1. Na2O4Pd3 in Immm, -1% [001] uniaxial strain: DD-RSH-CAM theoretical electronic band gap 2.8 eV
2. Mg2HgZnTe4 in Pmm2: LDA (VWN) theoretical electronic band gap 0.8 eV